Calculated properties

PBEsol run on ZrO2:Si (Pca2₁, Si on 6.25% of cation sites), (001) film at -2% biaxial strain, one quasi-random Zr30Si2O64 cell, uniform polarization reversal through the tetragonal structure (remark: the same calculation in r2SCAN+rVV10 missed its lab check; real films switch at far lower fields) finished: forward intrinsic coercive field (maximum-slope estimate from the switching path) = 15.3 MV/cm, intrinsic coercive field from max. dE/dP along the path, backward switching = 10.9 MV/cm
r2SCAN run on wurtzite-structure AlN containing 16.7 at.% zinc and 16.7 at.% hafnium relative to total cations, stress-free, one quasi-random Al32Zn8Hf8N48 cell, uniform polarization reversal through the layered hexagonal structure (remark: the same calculation in r2SCAN+rVV10 missed its lab check; real films switch at far lower fields) finished: forward intrinsic coercive field (maximum-slope estimate from the switching path) = 21.3 MV/cm, intrinsic coercive field from max. dE/dP along the path, backward switching = 21.0 MV/cm
PBEsol run on ZrO2:(Ga,Nb) in the polar Pca2₁ phase, on 6.25% and 6.25% of cation sites respectively, stress-free, one quasi-random Zr28Ga2Nb2O64 cell, uniform polarization reversal with oxygen crossing the cation planes, through Pbcm (remark: the same calculation in r2SCAN+rVV10 missed its lab check; real films switch at far lower fields) finished: forward intrinsic coercive field (maximum-slope estimate from the switching path) = 13.1 MV/cm, intrinsic coercive field from max. dE/dP along the path, backward switching = 12.1 MV/cm
PBEsol run on polar orthorhombic HfO2 with both Sn substitution (6.25% of cation sites) and uncompensated O-site vacancies (3.12% of O sites), stress-free, one quasi-random Hf30Sn2O62 cell, uniform polarization reversal with the polar and spacer layers swapping roles (remark: the same calculation in r2SCAN+rVV10 missed its lab check; another path to the same state is lower; real films switch at far lower fields) finished: forward intrinsic coercive field (maximum-slope estimate from the switching path) = 14.5 MV/cm, intrinsic coercive field from max. dE/dP along the path, backward switching = 9.3 MV/cm
PBEsol run on wurtzite GaN with Y on 33.3% of the cation sites, (0001) film at 0% biaxial strain, one quasi-random Ga32Y16N48 cell, uniform polarization reversal through the layered hexagonal structure (remark: the same calculation in r2SCAN+rVV10 missed its lab check; real films switch at far lower fields) finished: forward intrinsic coercive field (maximum-slope estimate from the switching path) = 26.0 MV/cm, intrinsic coercive field from max. dE/dP along the path, backward switching = 26.1 MV/cm
PBEsol run on Hf0.5Zr0.5O2:(Al,Ta) in the polar Pca2₁ phase, on 3.12% and 3.12% of cation sites respectively, stress-free, one quasi-random Hf15Zr15AlTaO64 cell, uniform polarization reversal with the polar and spacer layers swapping roles (remark: the same calculation in r2SCAN+rVV10 missed its lab check; another path to the same state is lower; real films switch at far lower fields) finished: forward intrinsic coercive field (maximum-slope estimate from the switching path) = 12.8 MV/cm, intrinsic coercive field from max. dE/dP along the path, backward switching = 13.2 MV/cm
r2SCAN run on polar orthorhombic (Pca21) Hf0.5Zr0.5O2 with Ba on 3.12% of the cation sites and compensating vacancies on 1.56% of the O sites, stress-free, one quasi-random Zr16Hf15BaO63 cell, uniform polarization reversal with oxygen crossing the cation planes, through Pbcm (remark: the same calculation in r2SCAN+rVV10 missed its lab check; real films switch at far lower fields) finished: forward intrinsic coercive field (maximum-slope estimate from the switching path) = 16.8 MV/cm, intrinsic coercive field from max. dE/dP along the path, backward switching = 17.7 MV/cm
r2SCAN run on Hf0.5Zr0.5O2:C (Pca2₁, C on 3.12% of cation sites), stress-free, one quasi-random Zr16Hf15CO64 cell, uniform polarization reversal with the polar and spacer layers swapping roles (remark: the same calculation in r2SCAN+rVV10 missed its lab check; real films switch at far lower fields) finished: forward intrinsic coercive field (maximum-slope estimate from the switching path) = 13.0 MV/cm, intrinsic coercive field from max. dE/dP along the path, backward switching = 7.7 MV/cm
r2SCAN run on hexagonal wurtzite Al0.75Sc0.25N with a cation-site Zn fraction of 4.17% and an anion-site O fraction of 4.17%, stress-free, one quasi-random Al34Sc12Zn2N46O2 cell, uniform polarization reversal through the layered hexagonal structure (remark: the same calculation in r2SCAN+rVV10 missed its lab check; real films switch at far lower fields) finished: forward intrinsic coercive field (maximum-slope estimate from the switching path) = 19.5 MV/cm, intrinsic coercive field from max. dE/dP along the path, backward switching = 18.8 MV/cm
PBEsol run on hexagonal wurtzite AlN with a cation-site Zn fraction of 2.08% and an anion-site O fraction of 2.08%, stress-free, one quasi-random Al47ZnN47O cell, uniform polarization reversal through the layered hexagonal structure (remark: the same calculation in r2SCAN+rVV10 missed its lab check; real films switch at far lower fields) finished: forward intrinsic coercive field (maximum-slope estimate from the switching path) = 27.8 MV/cm, intrinsic coercive field from max. dE/dP along the path, backward switching = 27.8 MV/cm
r2SCAN run on polar orthorhombic HfO2 (space group Pca2_1) with 3.12% of the cations replaced by Gd and 1.56% of the anions replaced by F, stress-free, one quasi-random Hf31GdO63F cell, uniform polarization reversal with oxygen crossing the cation planes, through Pbcm (remark: the same calculation in r2SCAN+rVV10 missed its lab check; real films switch at far lower fields) finished: forward intrinsic coercive field (maximum-slope estimate from the switching path) = 18.0 MV/cm, intrinsic coercive field from max. dE/dP along the path, backward switching = 17.9 MV/cm
r2SCAN+rVV10 run on ZrO2:Ge (Pca2₁, Ge on 6.25% of cation sites), (111) film at +1% biaxial strain, one quasi-random Zr30Ge2O64 cell, uniform polarization reversal with the polar and spacer layers swapping roles (remark: this method missed its lab check; real films switch at far lower fields) finished: forward intrinsic coercive field (maximum-slope estimate from the switching path) = 5.6 MV/cm, intrinsic coercive field from max. dE/dP along the path, backward switching = 5.6 MV/cm
LDA run on Pca21-phase ZrO2 doped with 6.25% Gd and 3.12% Ti (cation-site basis) and containing 1.56% compensating O vacancies (O-site basis), stress-free, one quasi-random Zr29Gd2TiO63 cell, uniform polarization reversal with the polar and spacer layers swapping roles (remark: the same calculation in r2SCAN+rVV10 missed its lab check; real films switch at far lower fields) finished: forward intrinsic coercive field (maximum-slope estimate from the switching path) = 9.4 MV/cm, intrinsic coercive field from max. dE/dP along the path, backward switching = 8.6 MV/cm
r2SCAN+rVV10 run on Ce-doped Pca21 HfO2, 6.25% of cation sites, with (010)-layered dopants occupying adjacent cation planes in sequence, stress-free, Hf30Ce2O64 cell, uniform polarization reversal with the polar and spacer layers swapping roles (remark: this method missed its lab check; another path to the same state is lower; real films switch at far lower fields) finished: forward intrinsic coercive field (maximum-slope estimate from the switching path) = 17.0 MV/cm, intrinsic coercive field from max. dE/dP along the path, backward switching = 17.0 MV/cm
r2SCAN+rVV10 run on Hf0.5Zr0.5O2 (polar orthorhombic Pca2₁) doped with Y on 6.25% of the cation sublattice and charge-balanced by vacancies on 1.56% of O sites, (001) film at -1% biaxial strain, one quasi-random Hf15Zr15Y2O63 cell, uniform polarization reversal through the tetragonal structure (remark: this method missed its lab check; real films switch at far lower fields) finished: forward intrinsic coercive field (maximum-slope estimate from the switching path) = 10.6 MV/cm, intrinsic coercive field from max. dE/dP along the path, backward switching = 7.7 MV/cm
PBEsol run on polar orthorhombic (Pca21) ZrO2, (001) film at -3% biaxial strain, uniform polarization reversal through the tetragonal structure (remark: the same calculation in r2SCAN+rVV10 missed its lab check; real films switch at far lower fields) finished: forward intrinsic coercive field (maximum-slope estimate from the switching path) = 11.7 MV/cm, intrinsic coercive field from max. dE/dP along the path, backward switching = 11.7 MV/cm
LDA run on wurtzite-structure Al0.75Sc0.25N with 8.33% of its cation sites occupied by B, (0001) film at +1% biaxial strain, one quasi-random Al32Sc12B4N48 cell, uniform polarization reversal through the layered hexagonal structure (remark: the same calculation in r2SCAN+rVV10 missed its lab check; real films switch at far lower fields) finished: forward intrinsic coercive field (maximum-slope estimate from the switching path) = 15.2 MV/cm, intrinsic coercive field from max. dE/dP along the path, backward switching = 16.8 MV/cm
LDA run on Hf0.5Zr0.5O2 in space group Pca2₁ (No. 29), (111) film at +1% biaxial strain, one quasi-random Hf16Zr16O64 cell, uniform polarization reversal through the tetragonal structure (remark: the same calculation in r2SCAN+rVV10 missed its lab check; real films switch at far lower fields) finished: forward intrinsic coercive field (maximum-slope estimate from the switching path) = 14.0 MV/cm, intrinsic coercive field from max. dE/dP along the path, backward switching = 13.8 MV/cm
PBEsol run on polar orthorhombic (Pca21) Hf0.5Zr0.5O2 with S on 3.12% of the anion sites, stress-free, one quasi-random Hf16Zr16O62S2 cell, uniform polarization reversal with oxygen crossing the cation planes, through Pbcm (remark: the same calculation in r2SCAN+rVV10 missed its lab check; real films switch at far lower fields) finished: forward intrinsic coercive field (maximum-slope estimate from the switching path) = 12.9 MV/cm, intrinsic coercive field from max. dE/dP along the path, backward switching = 12.8 MV/cm
r2SCAN run on Hf0.5Zr0.5O2:Ti (Pca2₁, Ti on 18.8% of cation sites), stress-free, one quasi-random Hf13Zr13Ti6O64 cell, uniform polarization reversal through the tetragonal structure (remark: the same calculation in r2SCAN+rVV10 missed its lab check; the tetragonal structure is distorted; real films switch at far lower fields) finished: forward intrinsic coercive field (maximum-slope estimate from the switching path) = 17.8 MV/cm, intrinsic coercive field from max. dE/dP along the path, backward switching = 16.0 MV/cm
PBEsol run on Hf0.5Zr0.5O2 (polar orthorhombic Pca2₁) doped with Ca on 3.12% of the cation sublattice and charge-balanced by vacancies on 1.56% of O sites, (001) film at -3% biaxial strain, one quasi-random Zr16Hf15CaO63 cell, uniform polarization reversal through the tetragonal structure (remark: the same calculation in r2SCAN+rVV10 missed its lab check; real films switch at far lower fields) finished: forward intrinsic coercive field (maximum-slope estimate from the switching path) = 10.0 MV/cm, intrinsic coercive field from max. dE/dP along the path, backward switching = 7.9 MV/cm
r2SCAN+rVV10 run on ZrO2:(Sc,Nb) in the polar Pca2₁ phase, on 3.12% and 3.12% of cation sites respectively, stress-free, one quasi-random Zr30ScNbO64 cell, uniform polarization reversal through the tetragonal structure (remark: this method missed its lab check; real films switch at far lower fields) finished: forward intrinsic coercive field (maximum-slope estimate from the switching path) = 10.5 MV/cm, intrinsic coercive field from max. dE/dP along the path, backward switching = 10.7 MV/cm
r2SCAN+rVV10 run on polar orthorhombic (Pca21) ZrO2 with La on 6.25% of the cation sites and compensating vacancies on 1.56% of the O sites, stress-free, one quasi-random Zr30La2O63 cell, uniform polarization reversal through the tetragonal structure (remark: this method missed its lab check; real films switch at far lower fields) finished: forward intrinsic coercive field (maximum-slope estimate from the switching path) = 8.1 MV/cm, intrinsic coercive field from max. dE/dP along the path, backward switching = 3.7 MV/cm
PBEsol run on ZrO2 (polar orthorhombic Pca2₁) doped with Ba on 3.12% of the cation sublattice and charge-balanced by vacancies on 1.56% of O sites, (111) film at +1% biaxial strain, one quasi-random Zr31BaO63 cell, uniform polarization reversal with the polar and spacer layers swapping roles (remark: the same calculation in r2SCAN+rVV10 missed its lab check; real films switch at far lower fields) finished: forward intrinsic coercive field (maximum-slope estimate from the switching path) = 8.2 MV/cm, intrinsic coercive field from max. dE/dP along the path, backward switching = 7.7 MV/cm
r2SCAN run on HfO2 (polar orthorhombic Pca2₁) doped with Sm on 12.5% of the cation sublattice and charge-balanced by vacancies on 3.12% of O sites, stress-free, one quasi-random Hf28Sm4O62 cell, uniform polarization reversal with the polar and spacer layers swapping roles (remark: the same calculation in r2SCAN+rVV10 missed its lab check; real films switch at far lower fields) finished: forward intrinsic coercive field (maximum-slope estimate from the switching path) = 10.2 MV/cm, intrinsic coercive field from max. dE/dP along the path, backward switching = 1.8 MV/cm
r2SCAN run on ZrO2 (polar orthorhombic Pca2₁) doped with Gd on 6.25% of the cation sublattice and charge-balanced by vacancies on 1.56% of O sites, (111) film at +1% biaxial strain, one quasi-random Zr30Gd2O63 cell, uniform polarization reversal through the tetragonal structure (remark: the same calculation in r2SCAN+rVV10 missed its lab check; the tetragonal structure is distorted; real films switch at far lower fields) finished: forward intrinsic coercive field (maximum-slope estimate from the switching path) = 7.0 MV/cm, intrinsic coercive field from max. dE/dP along the path, backward switching = 4.9 MV/cm
r2SCAN run on wurtzite-structure AlN with 27.1% of its cation sites occupied by Sc, (0001) film at 0% biaxial strain, one quasi-random Al35Sc13N48 cell, uniform polarization reversal through the layered hexagonal structure (remark: the same calculation in r2SCAN+rVV10 missed its lab check; real films switch at far lower fields) finished: forward intrinsic coercive field (maximum-slope estimate from the switching path) = 26.9 MV/cm, intrinsic coercive field from max. dE/dP along the path, backward switching = 26.5 MV/cm
PBEsol run on wurtzite-structure Al0.75Sc0.25N with 16.7% of its cation sites occupied by Ga, (0001) film at 0% biaxial strain, one quasi-random Al28Sc12Ga8N48 cell, uniform polarization reversal through the layered hexagonal structure (remark: the same calculation in r2SCAN+rVV10 missed its lab check; real films switch at far lower fields) finished: forward intrinsic coercive field (maximum-slope estimate from the switching path) = 25.7 MV/cm, intrinsic coercive field from max. dE/dP along the path, backward switching = 25.4 MV/cm
r2SCAN run on polar orthorhombic (Pca21) Hf0.5Zr0.5O2 with Sc on 6.25% of the cation sites and compensating vacancies on 1.56% of the O sites, stress-free, one quasi-random Hf15Zr15Sc2O63 cell, uniform polarization reversal with oxygen crossing the cation planes, through Pbcm (remark: the same calculation in r2SCAN+rVV10 missed its lab check; real films switch at far lower fields) finished: forward intrinsic coercive field (maximum-slope estimate from the switching path) = 17.5 MV/cm, intrinsic coercive field from max. dE/dP along the path, backward switching = 17.2 MV/cm
r2SCAN+rVV10 run on polar orthorhombic (Pca21) Hf0.5Zr0.5O2 with Ge on 6.25% of the cation sites, (001) film at 0% biaxial strain, one quasi-random Hf15Zr15Ge2O64 cell, uniform polarization reversal with oxygen crossing the cation planes, through Pbcm (remark: this method missed its lab check; real films switch at far lower fields) finished: forward intrinsic coercive field (maximum-slope estimate from the switching path) = 18.6 MV/cm, intrinsic coercive field from max. dE/dP along the path, backward switching = 18.5 MV/cm
r2SCAN+rVV10 run on polar orthorhombic (Pca21) Hf0.5Zr0.5O2 with Ce on 6.25% of the cation sites, (111) film at +1% biaxial strain, one quasi-random Hf15Zr15Ce2O64 cell, uniform polarization reversal with the polar and spacer layers swapping roles (remark: this method missed its lab check; another path to the same state is lower; real films switch at far lower fields) finished: forward intrinsic coercive field (maximum-slope estimate from the switching path) = 13.7 MV/cm, intrinsic coercive field from max. dE/dP along the path, backward switching = 13.6 MV/cm
r2SCAN run on polar orthorhombic (Pca21) ZrO2 with Ce on 6.25% of the cation sites, (001) film at 0% biaxial strain, one quasi-random Zr30Ce2O64 cell, uniform polarization reversal with oxygen crossing the cation planes, through Pbcm (remark: the same calculation in r2SCAN+rVV10 missed its lab check; real films switch at far lower fields) finished: forward intrinsic coercive field (maximum-slope estimate from the switching path) = 14.3 MV/cm, intrinsic coercive field from max. dE/dP along the path, backward switching = 14.3 MV/cm